{"compound": "RaCrF₆", "space_group": "R3̄m", "method": "r2SCAN+rVV10", "formation energy [eV/atom]": -3.4}